compound & system & functional & remark & Nb 3d5/2 core ionization energy (relative to the vacuum level of the surface with no adsorbate, calibrated using one experimental peak) [eV] \\
\hline
hydroxylated (0001) surface of α-Al$_2$O$_3$ with a bridging OH density of 15.3 nm⁻² & Nb atom (bonded to 5 Cl, and to O of the surface) of intact adsorbed NbCl5, adsorbed at an areal density of 0.73/nm² & PBEsol ΔSCF on r²SCAN+rVV10 geometries & its lab check passed, but had no case like this; its calibration, in a metal, may not carry over; a bond of the surface opens; less sure, as electrons probably drifted into a level that the hole pulls down; less sure for a transition metal in a compound & 211.43 \\